| formula | method | remark | work function φ [eV] |
|---|---|---|---|
| pseudomorphic Ru monolayer on Cu(111) | RPBE | the added element's arrangement is assumed | 5.30 |